formula & symmetry & case & method & result \\
\hline
RhCo4Ga5 & P4/mmm & under uniaxial strain of +1% in the [001] direction & r²SCAN & density of states within about 0.2 eV of the Fermi level 0.414 states/eV per atom; spin polarisation near the Fermi level 31.57 %; largest spin moment on one atom 0.647 μB \\
In2GaAs3 & C2/m & biaxially strained by -1% in the (001) plane & PBEsol & density of states within about 0.4 eV of the Fermi level 0.329 states/eV per atom; energy relative to the unstrained cell 2.272 meV/atom; mean in-plane stress, positive in tension -1.703 GPa \\
AgBSe2 & C2/c & - & PBEsol & transverse speed of sound in a polycrystal 1.921 km/s; elastic Debye temperature 243.6 K \\
WCo2Zn & P4/mmm & - & PBEsol & lowest optical phonon at the zone centre (negative if imaginary) 138.8 cm⁻¹ \\
Fe2PtNi9 & P4/mmm & - & LDA & density of states within about 0.4 eV of the Fermi level 1.105 states/eV per atom; spin polarisation near the Fermi level -42.90 %; largest spin moment on one atom 2.670 μB \\
Nb2MoTe6 & C2/m & biaxially strained by +0.5% in the (100) plane & rev-vdW-DF2 & energy relative to the unstrained cell 0.230 meV/atom; mean in-plane stress, positive in tension 0.399 GPa \\
ilmenite-type ZnSiO3 & R-3 & +2% biaxial strain in the (10-10) plane & rigid-ion Morse (force field) & energy relative to the unstrained cell 7.024 meV/atom; mean in-plane stress, positive in tension 6.153 GPa \\
CdGaSbS & R3m & - & OFR2 & theoretical smallest direct gap 0.273 eV \\